First-principles data

single hafnium adatom at an A-type step, with its square microfacet, on Rh(111) by transition-state theory on RPBE with PBEsol's prefactor (remark: the same calculation in r2SCAN+rVV10 missed its lab check on barriers; the prefactor is assumed, and may be tenfold off) => step-edge exchange rate per path for adatom descent at 25 °C 7.1e+06 s⁻¹, step-edge exchange rate per path for adatom descent at 100 °C 8.7e+07 s⁻¹, step-edge exchange rate per path for adatom descent at 250 °C 1.5e+09 s⁻¹, step-edge exchange rate per path for adatom descent at 400 °C 7.4e+09 s⁻¹
tetragonal ordered Mg0.5Zn0.5Se (P-4m2, no. 115), Mo_i defect, an ordered alloy by r2SCAN+rVV10 => Bader charge of the Mo atom in charge state +3 1.14 e, Bader charge of the Mo atom in charge state +2 0.86 e, Bader charge of the Mo atom in charge state +1 0.63 e, Bader charge of the Mo atom in charge state 0 0.33 e, Bader charge of the Mo atom in charge state -1 0.37 e
amorphous In-Zn-O with In:Zn = 1:3, O atom (bonded to 4 Zn; 2.54 Å from the defect) at an O vacancy with one H 3.7 Å away (charge -1; as H on metal; the missing O was bonded to 4 Zn; the metals nearest to the vacant site are Zn at 1.3 Å, Zn at 1.7 Å, Zn at 1.7 Å, Zn at 2.8 Å and In at 3.3 Å) by LAK on r2SCAN geometries (remark: such values missed their lab check; a learned potential made the glass; it may ionize in a larger cell; metals trap two of the electrons, and in HSE06 such forms are almost never as stable as charge +1; includes a lasting rearrangement of the glass) => ¹⁷O quadrupolar coupling constant C_Q -1.57 MHz
antiferrodistortive SrTiO3, Ni_Ti defect, charge -1, spin 1/2, about C1 symmetry, nucleus: Ti with 6 O at 1.89 to 2.04 Å, 3.89 Å from the atom with the most spin by hybrid DFT (HSE06) (remark: hardly checked against measurements for such a metal; some of the distortion may be the host's own) => smallest-magnitude principal value of the ⁴⁷Ti hyperfine tensor -0.31 MHz, ⁴⁷Ti hyperfine matrix eigenvalue with the second-largest absolute value -0.78 MHz, largest-magnitude principal value of the ⁴⁷Ti hyperfine tensor -0.79 MHz, a_iso^core(⁴⁷Ti) 0.15 MHz
hydrogen-covered silicon (001)-2×1 surface containing rebonded SB steps, reaction SiH3(g) + H* → SiH4(g) (abstraction by a radical) at a surface Si atom that is rebonded to a step, 4.73 nm² cell by HSE06-D3(BJ)//r2SCAN+rVV10 with a CCSD(T) cluster correction (remark: r2SCAN+rVV10 missed its lab check on barriers; a barrierless path may exist; the surface has already gained unpaired spins) => Ea (relative to the adsorbed state) 0.56 eV
H adsorbed on clean GaN(10-10), coverage 6.1 nm⁻², 0.99 nm² cell by r2SCAN+rVV10 => valence-band maximum (VBM) of the upper half-slab on the absolute vacuum scale -5.89 eV, LUMO level of the upper half of the slab relative to vacuum -2.86 eV
m-HfO2, V_O–C_O complex, on the O site with 4 Hf neighbours at a mean 2.20 Å and the O site with 3 Hf neighbours at a mean 2.08 Å, net spin 1 μB at charge -1 and 0 μB at charge -2, in a metastable form at charge -2 by DD-r2SCAN (remark: the host also self-traps holes; such values missed their lab check) => vertical PL energy, valence band hole captured by the defect at q = -2 4.49 eV, vertical optical ionization energy, hole to the valence band, initial charge state -1 6.43 eV
Mg-doped GaSb (F-43m, 6.25% of Ga sites substituted, 1.1×10²¹ cm⁻³), periodic array of neutral dopants, at the undoped r2SCAN+rVV10 lattice, no spin-orbit coupling by HSE06 on r2SCAN geometries (remark: not checked against measurements) => p/NA 1, calculated undoped band-gap energy Eg0 0.838 eV
amorphous oxide with a metal composition of In:Ga:Zn = 1:1:2, Ga atom (bonded to 4 O; 2.96 Å from the defect) at an O vacancy with one H 2.4 Å away (charge -1; as H on metal; the missing O was bonded to 1 In, 1 Ga and 2 Zn; the metals nearest to the vacant site are Zn at 1.5 Å, Zn at 1.6 Å, In at 2.0 Å, Ga at 3.0 Å and Ga at 3.6 Å) by HSE06 on r2SCAN geometries (remark: such values missed their lab check; a learned potential made the glass; it may ionize in a larger cell; metals trap two of the electrons, and in HSE06 such forms are almost never as stable as charge +1; includes a lasting rearrangement of the glass) => C_Q(⁷¹Ga) 33.8 MHz
amorphous In-Ga-O with In:Ga = 1:5, O atom (of a hydroxyl; neighbours Ga at 1.86 Å (which has 4 O), In at 2.11 Å (6 O); H at 1.001 Å; 1.0 Å from the defect) at interstitial H (charge -1; as a hydroxyl; nearest metals Ga at 2.2 Å, Ga at 2.3 Å, In at 2.7 Å, Ga at 3.3 Å and Ga at 3.6 Å) by HSE06 on r2SCAN geometries (remark: such values missed their lab check; a learned potential made the glass; the structure isn't a minimum in HSE06; it may ionize in a larger cell; metals trap two of the electrons, and in HSE06 such forms are almost never as stable as charge +1; the sign means little, as η is near 1) => ¹⁷O quadrupolar coupling constant C_Q 5.48 MHz, quadrupolar asymmetry parameter ηQ 0.89
Cu at the Σ11 (113)[1-10] symmetric tilt grain boundary in fcc Al, substituting for Al, 2.52 solute atoms per nm² by DFT (r2SCAN) => minimum Cu-Al distance 2.62 Å, solute-induced expansion normal to the boundary (relative to the clean boundary) -0.04 Å
tetragonal MoSi2 (I4/mmm, no. 139), vacancy-mediated migration of Pd, on Si's site, paired with a vacancy of Si by DFT (r2SCAN) (remark: not checked against measurements; may not be converged with the cell's size) => solute–vacancy binding energy (positive = attractive) 0.19 eV
amorphous oxide with a metal composition of In:Ga:Zn = 5:1:3, In atom (bonded to 6 O; 3.90 Å from the defect) at an O vacancy holding two H (charge 0; as two H on metals; the missing O was bonded to 2 In and 2 Zn; nearest metals In at 2.1 Å, Zn at 2.3 Å, In at 2.4 Å, Zn at 2.6 Å and Zn at 3.7 Å) by HSE06 on r2SCAN geometries (remark: such values missed their lab check, which had only other elements; a learned potential made the glass) => ¹¹⁵In quadrupole coupling C_Q (eQV_zz/h) 225 MHz
MgO, Sc_Mg–Ga_Mg complex, charge -1, spin 1/2, about C2v symmetry, nucleus: O with 5 Mg at 2.03 to 2.13 Å and 1 Sc at 2.20 Å, 2.2 Å from the atom with the most spin, mean of 2 alike by hybrid DFT (HSE06) => ¹⁷O A_iso -1.66 MHz, A_dip(¹⁷O) (A∥ = A_iso + 2A_dip) -4.71 MHz, spin density integrated over the atom's Voronoi cell 0.040 electrons, integrated p spin density inside the atomic PAW sphere 0.013 electrons
cubic RuSi (Pm-3m, no. 221), in tension along [211], other stresses relaxed by RPBE (remark: the same calculation in r2SCAN missed its lab check; in r2SCAN an instability sets in before the peak) => ideal tensile strength (ITS, first local maximum in true stress) 19.8 GPa
Ru(tmm)(CO)3 adsorbed on Ru(10-15) precovered with 11.8 H per nm², 1.69 nm² cell, tmm: trimethylenemethane by rev-vdW-DF2 (remark: a ligand is bound by another atom than usual) => net adsorbate charge (Bader partitioning of the electron density) -1.09 e, adsorption-induced work function shift Δφ -0.37 eV, harmonic ν_max of the adsorbate 3078 1/cm
cubic PtAl2 (Fm-3m, no. 225), vacancy-mediated migration of W, on Al's site, paired with a vacancy of Al by RPBE on r2SCAN geometries (remark: not checked against measurements) => solute–vacancy binding energy (positive = attractive) 0.00 eV
cubic Cu2O (Pn-3m, no. 224), H_i defect, net spin 0 μB at charge +1 and 1 μB at charge 0, in a metastable form at charge +1 by HISS (remark: such barriers missed their lab check, and real ones can be far lower) => ΔEb for hole capture, q = 0 (classical, from potential energy curves along the configuration coordinate) 0.53 eV, nonradiative hole capture barrier in the Marcus approximation, charge state 0 before capture 0.22 eV
monoclinic-phase ZrO2 (P21/c) with 1.56% of anion sites occupied by N and 1.56% by Cl, stress-free, Zr32O62NCl cell by r2SCAN+rVV10 => ⟨Z*⟩ of Zr 5.29 e, ⟨Z*⟩ of O -2.66 e, ⟨Z*⟩ of N -3.29 e, ⟨Z*⟩ of Cl -1.23 e
amorphous Ga-Zn-O with Ga:Zn = 5:1, O atom (neighbours Ga at 1.81 Å (which has 4 O), Zn at 1.95 Å (5 O), Zn at 2.06 Å (4 O); 2.44 Å from the defect) at an O vacancy with one H 2.9 Å away (charge -1; as H on metal; the missing O was bonded to 3 Ga; the metals nearest to the vacant site are Ga at 1.6 Å, Ga at 1.6 Å, Ga at 2.1 Å, Ga at 3.4 Å and Ga at 3.4 Å) by LAK on r2SCAN geometries (remark: such values missed their lab check; a learned potential made the glass; metals trap two of the electrons) => ¹⁷O quadrupolar coupling constant C_Q 4.32 MHz, quadrupolar asymmetry parameter ηQ 0.66
amorphous In-Ga-O with In:Ga = 2:1, O atom (bonded to 3 In and 1 Ga; 3.78 Å from the defect) at an O vacancy holding one H (charge +1; as H on metal; the missing O was bonded to 2 In and 1 Ga; nearest metals Ga at 1.9 Å, In at 2.3 Å, In at 2.6 Å, In at 3.2 Å and In at 3.4 Å) by HSE06 on r2SCAN geometries (remark: such values missed their lab check; a learned potential made the glass) => ¹⁷O quadrupolar coupling constant C_Q -3.52 MHz
amorphous Ga-Zn oxide (Ga:Zn = 2:1), O atom (neighbours Ga at 1.86 Å (which has 3 O), Zn at 1.92 Å (4 O), Ga at 1.94 Å (5 O); 4.65 Å from the defect) at an O vacancy holding one H (charge 0; as H on metal; the missing O was bonded to 3 Ga; nearest metals Ga at 2.2 Å, Ga at 2.3 Å, Ga at 2.4 Å, Ga at 2.7 Å and Zn at 3.0 Å) by LAK on r2SCAN geometries (remark: not checked against measurements; a learned potential made the glass; this form is never the stable one in HSE06) => contact hyperfine parameter for O-17 -77.0 MHz, smallest-magnitude ¹⁷O A-tensor principal component -59.0 MHz, oxygen-17 principal hyperfine parameter A of intermediate magnitude -60.0 MHz, ¹⁷O hyperfine principal value (largest in magnitude) -111 MHz
amorphous oxide with a metal composition of In:Ga:Zn = 3:1:2, Ga atom (neighbours O at 1.85, 1.86 and 1.88 Å; nearest metal Ga at 3.09 Å; 1.72 Å from the defect) with the most spin in its sphere at an O vacancy with one H 2.2 Å away (charge 0; as H on metal; the missing O was bonded to 2 In and 1 Ga; the metals nearest to the vacant site are Ga at 1.7 Å, In at 2.0 Å, In at 2.4 Å, Ga at 3.4 Å and Zn at 3.5 Å) by LAK on r2SCAN geometries (remark: a learned potential made the glass; this form is never the stable one in HSE06) => spin-up minus spin-down s-electron count in the atomic PAW sphere 0.121 electrons, p component of the local spin magnetization in the PAW sphere 0.111 electrons, d-orbital spin population in the atom's PAW sphere 0.002 electrons
ZnO (P63mc), wurtzite structure, in compression along [0001], other stresses relaxed by RPBE => compressive true stress σ_true at 11% compressive strain 8.46 GPa, compressive true stress σ_true at 12% compressive strain 7.97 GPa
the aqueous cleavage of the B-O bond of B(OH)F-OSi(OH)3 (a cluster model of borosilicate glass) by HO2⁻ (keeping its O-O bond), 3 further explicit waters, etchant at 1 mol/L, associative path by r2SCAN-D4/SMD//B3LYP-D4 (remark: this method missed its lab check) => Gibbs free energy of the reactant complex relative to the separated reactants at 25 °C -29.7 kJ/mol, ΔG‡(TS1) vs. separated reactants (B–O formation + H transfer, 25 °C) -17.7 kJ/mol, Gibbs free energy change for forming the intermediate adduct from the separated reactants at 25 °C -75.5 kJ/mol, free energy of the second transition state (B–O bond breaking) relative to the isolated reactants at 25 °C 2.3 kJ/mol, ΔG of the product complex vs. separated reactants (25 °C) -59.7 kJ/mol
hydroxylated m-ZrO2(001) slab with 7.5 bridge-bonded OH per nm² of surface, N atom (in C9H17N2Zr; bonded to 2 C and Zr, and to Zr of the surface) of the adsorbed product of the step O-H* + ZrCp(NMe2)3 → O-Zr(C5H5)(NMe2)2* + HNMe2, coverage 0.93 per nm² by r2SCAN+rVV10 (remark: the product may have lower forms) => shortest N-C bond distance 1.46 Å, maximum N–C bond length 1.47 Å, nitrogen–zirconium bond length 2.26 Å, adsorbate–surface N–Zr bond length 2.49 Å, Δz above the uppermost heavy atom of the adsorbate-free surface 1.4 Å
Si-doped 180° (010) domain wall (Si on the Hf site) in the polar orthorhombic Pca2_1 phase of HfO2, with the tetragonal pattern kept and the polar layers in register, at -2% biaxial strain across the polar axis, charge 0, defect at (0, 0, 0) of the non-polar parent's cell, one defect per 52 Å² of wall, wall moving with oxygen staying in its cation tetrahedron by r2SCAN+rVV10 (remark: not checked against measurements) => energy barrier for moving the defect-free domain wall over the same wall area 0.163 eV
amorphous Y2O3, one H2 molecule, at one cell's lowest site, centred 1.78 Å from the nearest atom of the undisturbed glass, closest contact H to O 1.99 Å by PBE0-D3(BJ) on r2SCAN+rVV10 geometries (remark: not checked against measurements; a learned potential made the glass; bonds of the glass change; for the intact gas, which may also react with the glass; counted from a lower form of the glass) => ΔE_sol (free gas → dissolved state, negative if exothermic) -0.07 eV
gas-phase dissociative ionization e⁻ + NiH(dmamp) → NiH⁺ + dmamp + 2 e⁻, dmamp: 1-dimethylamino-2-methyl-2-propoxo by ωB97M-V//ωB97X-D3(BJ) (remark: not checked against measurements) => thermodynamic threshold energy at 0 K 12.19 eV
clean bixbyite-type In2O3(111), etch step CF3I(g) → CF3 (on 1 O) + I (on 3 In) (CF3I breaking its C-I bond), 1.78 nm² cell by r2SCAN+rVV10 (remark: charges from the smooth valence density) => AIM atomic charge of the reacting In at the TS geometry 1.86 e, AIM atomic charge of the reacting O at the TS geometry -1.13 e, AIM atomic charge of the reacting C at the TS geometry 2.19 e, AIM atomic charge of the reacting I at the TS geometry -0.33 e
the aqueous cleavage of the Si-C bond of SiF3-C≡CH (a cluster model of a low-k film, as made or after a plasma) by water, 3 further explicit waters, in pure water, associative path by r2SCAN-D4/SMD//B3LYP-D4 (remark: this method missed its lab check) => Gibbs free energy barrier at 25 °C (largest rise from the reactants or any preceding minimum) 62.7 kJ/mol, log10 of the pseudo-first-order Eyring rate constant per bond in s⁻¹ at 25 °C in pure water 1.8
2H-WS2 (P63/mmc), C on S's site next to a vacancy of S, 2H polytype, at the measured lattice, charge -1, Cs but nearly C3v symmetry, local vibrational mode: the highest of 3 by DFT (r2SCAN) => KE(defect C)/KE(mode) 0.96, tilt of the defect C atom's oscillation direction away from the c-axis 89 °